Computed values

Within DD-PBE0 on HSE06 geometries, Ga on Al's site next to Li on Al's site in wurtzite AlN in P63mc (charge +1, spin 3/2, about Cs symmetry, nucleus: N with 3 Al at 1.87 Å and 1 Li at 2.01 Å, 3.28 Å from the atom with the most spin) is found to have an isotropic ¹⁴N hyperfine coupling a of 5.35 MHz, an axial ¹⁴N hyperfine coupling b (A∥ = a + 2b) of 3.62 MHz, a quadrupole coupling eQVzz/h of ¹⁴N of 1.42 MHz and a net spin on the atom (in its Voronoi cell) of 0.261 electrons.